Simulation summary

Formula; Symmetry; Functional; Remark; Energy relative to the composition-weighted average of Ge₆TeSe₅ and Ge₆TeS₅ in their Cm forms [meV/atom]
Ge₆TeSeS₄; Cm; PBE0; doubtful: it includes the strain energy of another functional's geometry; -0.226